Simulation summary

formula	symmetry	system	theory	result
SrN2	I4/mmm	-	r²SCAN+D3(BJ)	volume per atom 15 Å³/atom
ZnTiF6	Fm-3m, No. 225	(001) in-plane biaxial strain of -3%	DFT-r2SCAN	volume per atom 14 Å³/atom
SnPbZn2SeTe3	Pm, No. 6	-	DFT (LDA)	min. optical phonon freq. at Γ (imag. as negative) 30.93 cm-1
Ag2ZnSiS2TeSe	Cm, No. 8	-	MACE-MPA-0 (machine-learned potential)	ΔHf -0.4 eV/atom